gaseous WOF2, name: difluorooxotungsten by binary-encounter-Bethe (BEB) theory on Hartree-Fock orbitals with an ωB97M-V threshold (remark: not checked against measurements; Hartree-Fock's electronic state may differ from DFT's) → total electron ionization (EI) cross-section maximum 7.14 Å², electron energy at the ionization cross section maximum 102 eV
Cu (111), bare, reaction [C4H10O3P]* + MoCl5 → Cl* + [C4H10O3P]MoCl4* at a full inhibitor layer of butylphosphonic acid (bound by BuPO3H2 → PC4H10O3* + ½ H2; 5.4 per nm²), less one molecule per cell,, A = 1.48 nm² per cell by optB88-vdW//r²SCAN+rVV10 (remark: not checked against measurements; the reference layer relaxed to a lower form) → ΔE, separated reactants → adsorbed products -0.29 eV